Calculated properties

With optB86b-vdW, we obtain for Si₃P₄ (space group Fd-3m) (remark: doubtful: it includes the strain energy of another functional's geometry) a heat of formation of -0.01 eV atom⁻¹. Calculations on MgTl₂SiTe₄ (space group I-42m) with DD-r2SCANH yield a computed energy band gap of 1.44 eV. Calculations on LiTe₂S (space group Cm) with HSE06 yield a computed energy band gap of 0.00 eV. With r2SCAN, we obtain for La₃Y₃InGa₂Ge₃ (space group C2) (under biaxial strain of +3% in the (001) plane) a volume per atom of 27.4 Å^3/atom. Calculations on NiAuPb2 (space group P-3m1) (-1.2% biaxial strain in the (10-10) plane) with r2SCAN yield a volume per atom of 21.6 Å^3/atom. With r2SCAN, we obtain for In₃GaS₃Se₃ (space group R3) (under biaxial strain of -2% in the (0001) plane) a lattice parameter a of 6.527 Å, a c of 18.25 Å, a ρ_calc of 5.531 g cm⁻³, an average nearest-neighbor distance of 2.543 Å, a d_min(Se–first shell) of 2.626 Å and a longest Se bond length in the first coordination shell of 2.805 Å. Calculations on Cu₂InGaTe₄ (space group I-42m) with PET-MAD-S 1.6 (machine-learned potential) yield a volume per atom of 28.8 Å^3/atom. With PBEsol, we obtain for Ga₃BP₄ (space group R3m) (under 20 GPa pressure) a lattice parameter a of 3.487 Å, a c of 35.05 Å, a ρ_calc of 4.640 g cm⁻³, an average nearest-neighbor distance of 2.105 Å, a d_min(Ga–first shell) of 2.194 Å and a longest Ga bond length in the first coordination shell of 2.231 Å. Calculations on MgCdHgTe₃ (space group Cm) with SCAN yield a computed min. direct gap of 0.847 eV. With r2SCAN, we obtain for Sn₄Si₃C (space group P3m1) (under biaxial strain of +1.5% in the (0001) plane) an out-of-plane strain normal to (0001) of -0.521 %. Calculations on Sr₃AsClBr₂ (space group P4/mmm) with LDA yield a mean high-frequency relative permittivity of 4.865, a long-wavelength index of refraction (isotropic average) of 2.206 and a lowest ω_opt(Γ) (< 0 if imaginary) of 10.10 cm⁻¹. Calculations on TiCuCoAl (space group F-43m) (at the lattice parameters of TiIrCoAl) with r2SCAN yield a density of states within about 0.2 eV of the Fermi energy of 0.515 states/eV per atom, a mean Fermi velocity ⟨vF⟩ of 3.658 10⁵ m/s, a DOS spin polarization near EF of -40.58 % and a highest spin magnetic moment among all atomic sites of 1.464 μ_B. With r2SCAN, we obtain for ZrTa₂Rh₉ (space group P-3m1) a ρ_calc of 13.02 g cm⁻³, an average nearest-neighbor distance of 2.720 Å, a lattice parameter a of 5.494 Å, a c of 6.729 Å, an average distance between Ta and its 12 nearest neighbours of 2.738 Å and an average distance between Zr and its 12 nearest neighbours of 2.765 Å. With LDA, we obtain for BaAl2C2 (space group P-3m1) (on the lattice of SrAl2C2) a density of states within about 0.2 eV of the Fermi energy of 0.247 states/eV per atom. With HSE06, we obtain for CaZnO2 (space group Cmcm) a ρ_calc of 4.585 g cm⁻³, an average nearest-neighbor distance of 2.063 Å, a lattice parameter a of 3.189 Å, a b lattice parameter of 10.94 Å, a c of 5.711 Å and an average nearest-neighbor distance at the 6-coordinate Ca site of 2.429 Å. With r2SCAN, we obtain for Ti₂Pt₂GaSb (space group I-42d) a lowest ω_opt(Γ) (< 0 if imaginary) of 95.65 cm⁻¹, a directionally averaged lattice thermal conductivity κL at 300 K of 15.57 W/mK, a κ_lat ⊥ c at 300 K of 15.95 W/mK, a phonon thermal conductivity along the c-axis at 300 K of 14.82 W/mK and a direction-averaged lattice contribution to the thermal conductivity at 300 K with every element isotopically pure of 15.75 W/mK.